Computed values

tetragonal P42/nmc Hf0.5Zr0.5O2 with Fe substituting 12.5% of the cation sites and charge-compensating vacancies on 3.12% of the O sites, stress-free, Hf14Zr14Fe4O62 SQS supercell, one configuration
functional: r²SCAN
remark: not checked against measurements; the tetragonal cell is distorted, and is tetragonal only on average
mean optical dielectric constant: 5.04

amorphous hydrogenated silicon nitride (SiN:H) with 20 atomic percent hydrogen (simulation cell Si44N62H26), reaction Si-H + H2O → Si-OH + H2 of one molecule with one Si-H bond, for one representative 1.48 Å bond, attacked Si with Si–H 1.48 Å and Si–N 1.73, 1.74 and 1.81 Å, leaving H bonded to 1 Si
functional: PBE0-D3(BJ) on r²SCAN+rVV10 geometries
remark: barely checked against measurements; the glass is a bond-switching model; probably about 0.2 eV too low, to judge by coupled cluster on molecules
barrier height ΔE‡ relative to the infinitely separated molecule and glass: 1.69 eV
reaction barrier measured from the molecule's most stable state beside the bond: 2.33 eV